r2SCAN+rVV10 run on Ti adatom on Pt(100) (remark: the adatom is metastable, as it's lower once it enters or rearranges the surface) finished: d(ad–Pt), shortest, most stable site = 2.41 Å, vertical adatom height in the most favourable adsorption site, referenced to the clean surface's outermost atom = 1.47 Å, Bader charge at the lowest-energy site = 1.53 e, unsigned Hirshfeld spin moment of the adatom in its ground-state adsorption site = 0.00 μB
HSE06+D3(BJ)//r2SCAN+rVV10 run on supported Pd_2 cluster on a single layer of MoTe2, lowest-energy structure found, unreacted with the surface (remark: the same calculation in r2SCAN+rVV10 missed its lab check) finished: cluster binding energy per atom vs. separated adatoms on the surface (positive = bound) = -0.14 eV, energy to remove one atom from the cluster as an isolated adatom = -0.28 eV, binding energy per atom relative to free atoms (positive = bound) = 2.50 eV
r2SCAN on HSE06 geometries run on monoclinic HfO2, complex of a titanium-for-hafnium substitution and a fluorine-for-oxygen substitution (TiHf–FO), charge -1, spin 1, on the O site with 3 Hf at a mean 2.08 Å, about C1 symmetry, nucleus: O with 3 Hf at 2.10 to 2.19 Å and 1 Ti at 2.23 Å, 2.23 Å from the atom with the most spin (remark: in a test radical the isotropic part was over 25% off the all-electron value) finished: ¹⁷O isotropic hyperfine coupling constant = -0.31 MHz, anisotropic ¹⁷O hyperfine coupling constant b (A∥ = a + 2b) = -1.14 MHz
r2SCAN-D4/SMD//B3LYP-D4 run on wet-etch reaction in which aqueous OH⁻ breaks the Ge-Ge bond of germanium modeled as a Ge(GeH3)(OH)2-GeH3 cluster, associative pathway, 4 additional explicit waters, etchant concentration 1 mol/L (remark: this method missed its lab check; the change with temperature is unreliable; ωB97M-V's barriers for Ge and SiGe are far above those from measured etch rates) finished: log10 k (Eyring, per bond, k in s⁻¹, 80 °C, 1 M etchant) = 3.3
HSE06 on r2SCAN geometries run on amorphous 5:1:3 indium-gallium-zinc oxide, Zn atom (bonded to 4 O; 3.15 Å from the defect) at an O vacancy holding one H (charge -1; as H on metal; the missing O was bonded to 1 In, 1 Ga and 1 Zn; nearest metals Zn at 1.5 Å, In at 2.1 Å, Ga at 2.5 Å, Zn at 3.3 Å and Zn at 3.4 Å) (remark: such values missed their lab check; a learned potential made the glass; it may ionize in a larger cell; metals trap two of the electrons, and in HSE06 such forms are almost never as stable as charge +1) finished: ⁶⁷Zn quadrupole coupling C_Q (eQV_zz/h) = 21.1 MHz
PBE0-D3(BJ) on r2SCAN+rVV10 geometries run on amorphous SiOCN containing 11 atomic percent hydrogen (modeled as Si40O40N18C10H14), reaction Si-O + H2S → Si-SH + H-O of one molecule with one Si-O bond, attack at the Si of one SiO3N1 unit, 1.62 Å bond taken as typical, leaving O shared by 2 Si with a bridging angle of 120° (remark: the same calculation in r2SCAN+rVV10 missed its lab check on reaction energies; the glass is a bond-switching model; the attacked bond doesn't fully break) finished: energy of the product minus that of the free molecule plus the empty glass = 1.69 eV
r2SCAN on HSE06 geometries run on argutite (GeO2), iron-for-germanium substitution (FeGe), charge -1, spin 5/2, about D2h symmetry, nucleus: Ge with 6 O at 1.84 to 1.93 Å, 2.87 Å from the atom with the most spin, mean of 2 alike (remark: the isotropic part lacks core polarization) finished: isotropic ⁷³Ge hyperfine constant = -0.99 MHz, ⁷³Ge axial hyperfine parameter b (defined by A∥ = a + 2b) = -0.12 MHz
ωB97M-V/SMD//B3LYP-D4 run on Si-N cleavage reaction in silicon nitride wet etching by aqueous H2PO4⁻ (model cluster Si(NH2)F2-NHSiH3), associative pathway, 3 additional explicit waters, etchant concentration 1 mol/L (remark: this method missed its lab check; probably overstates the barrier, as another protonated group would leave first; ωB97M-V's Si-N barriers are far below those from measured etch rates) finished: largest free energy barrier at 25 °C measured from the reactants or any preceding minimum = 33.3 kJ/mol, log10 k (Eyring, per bond, k in s⁻¹, 25 °C, 1 M etchant) = 7.0